When the reaction Ru(dmpd)2* + O* → Ru(CH3C(CH)CHC(CH2)CH3)(dmpd)* + OH* on Ru(0001) (dmpd: 2,4-dimethylpentadienyl) is calculated with rev-vdW-DF2 (remark: this method puts whole depositions too far uphill), the ΔE_rxn (species adsorbed separately) is -2.30 eV.
We ran rev-vdW-DF2 on r2SCAN+rVV10 geometries on the reaction La-O + CH3OH → La-OCH3 + H-O of one molecule with one La-O bond in amorphous phase of LaAlO3 (minimum over the sampled bonds of this type) (remark: the same calculation in r2SCAN+rVV10 missed its lab check on reaction energies; a learned potential made the glass; the search is unsure in glasses with a metal; the attacked bond doesn't fully break) and found that its overall reaction energy from the free gas molecule and guest-free glass to the product (negative if downhill) is -1.01 eV.